Simulation summary

crystal & space group & theory & remark & mixing energy relative to Pb₃SnS₄ and Pb₃SnTe₄ in the R-3m structure [meV atom⁻¹] \\
\hline
Pb6Sn2Te5S3 & Cm & DFT-r2SCAN & doubtful: the cell and its end members may not have kept one structure & 37.58 \\
Pb₃SnTe₃S & No. 8 & DFT-r2SCAN & - & 21.59 \\